r2SCAN+U predicts that K4LiNp3O12 in I4/mmm has a net magnetic moment of 0.00 μB/atom.

r2SCAN+U predicts that MgFe4(PO4)4 in Pm has a net magnetic moment of 0.08 μB/atom.

r2SCAN+rVV10 gives CsLuFeSe3 in P21/m a net magnetic moment of 0.00 μB/atom.

DFT-r2SCAN gives Y5Pt2O12 in C2/m a net magnetic moment of 0.05 μB/atom.

r2SCAN+rVV10 predicts that RbMnTiSe3 in P2_1/m has a net magnetic moment of 0.00 μB/atom.

r2SCAN+U gives MgMnV4O12 in C2 a net magnetic moment of 0.28 μB/atom.

DFT-r2SCAN gives PuPb2 in I41/amd a net magnetic moment of 0.00 μB/atom.

r2SCAN+rVV10 predicts that Ag3SnCl8 in C222 has a net magnetic moment of 0.02 μB/atom.

DFT-r2SCAN gives TiFe6Ga6 in Immm a net magnetic moment of 1.06 μB/atom.

DFT-r2SCAN predicts that Ba2Ni2Sb2N in C2/m has a net magnetic moment of 0.05 μB/atom.

r2SCAN+U+rVV10 gives Rb2CaMnI6 in R-3 a net magnetic moment of 0.00 μB/atom.

DFT-r2SCAN gives K2UPuO6 in Fm-3m a net magnetic moment of 0.40 μB/atom.

r2SCAN+U+rVV10 gives In2CrCl2F2 in P-1 a net magnetic moment of 0.00 μB/atom.

r2SCAN+rVV10 gives LiAm2Br6 in C2/m a net magnetic moment of 1.44 μB/atom.

r2SCAN+U gives Sc4V2O9 in P-3c1 a net magnetic moment of 0.00 μB/atom.

r2SCAN+rVV10 gives Rb3LiPu2Se6 in C2/m a net magnetic moment of 0.67 μB/atom.

DFT-r2SCAN gives Hf2TiZnN in P4/mmm a net magnetic moment of 0.00 μB/atom.

DFT-r2SCAN predicts that Li2TcO4 in I-42d has a net magnetic moment of 0.14 μB/atom.

DFT-r2SCAN gives CrUS3 in Pnma a net magnetic moment of 1.20 μB/atom.

DFT-r2SCAN predicts that Ba2Cu3ZnF14 in C2/c has a net magnetic moment of 0.00 μB/atom.

DFT-r2SCAN gives Zr3Fe8Sn in R3m a net magnetic moment of 1.33 μB/atom.

DFT-r2SCAN predicts that BaMgIrIn2 in P4/mmm has a net magnetic moment of 0.13 μB/atom.

r2SCAN+U gives CuCr2WO8 in Cmmm a net magnetic moment of 0.25 μB/atom.

DFT-r2SCAN predicts that Ti5Co3 in P6_3/mcm has a net magnetic moment of 0.10 μB/atom.

DFT-r2SCAN predicts that NiRhPt14 in Amm2 has a net magnetic moment of 0.41 μB/atom.

r2SCAN+U gives MgV3O7 in Pnma a net magnetic moment of 0.00 μB/atom.

DFT-r2SCAN gives LiMn6P4 in P-6m2 a net magnetic moment of 0.00 μB/atom.

r2SCAN+U gives Sr2CrSnO6 in C2/m a net magnetic moment of 0.20 μB/atom.

r2SCAN+rVV10 gives NaLiNpSe3 in P2_1/m a net magnetic moment of 0.00 μB/atom.

DFT-r2SCAN gives Hf4MnIn3 in P4/mmm a net magnetic moment of 0.27 μB/atom.

r2SCAN+U predicts that AlCrTaO6 in P42nm has a net magnetic moment of 0.22 μB/atom.

r2SCAN+U gives CsSr2NpO5 in Immm a net magnetic moment of 0.00 μB/atom.